Calculated properties

## Ti₃Si₂ (P4/mbm)
r2SCAN results
pressure coefficient of the highest-frequency mode: 5.6 cm-1/GPa
Grüneisen constant of the highest-frequency vibration: 1.82
lowest Grüneisen parameter among modes from 50 cm-1 upward: 0.82
bulk modulus (K): 149 GPa

## CeAgGe (P6₃mc)
r2SCAN results
pressure coefficient of the highest-frequency mode: 3.7 cm-1/GPa
Grüneisen constant of the highest-frequency vibration: 1.36
lowest Grüneisen parameter among modes from 50 cm-1 upward: 1.1
bulk modulus (K): 69 GPa